- SrAgCu2 (R-3m, #166): DFT (PBEsol) Debye temperature ΘD from the average sound velocity 219.9 K
- SrAg2Se2 (P-3m1, #164): hybrid DFT (HSE06) V/N 25 A^3/atom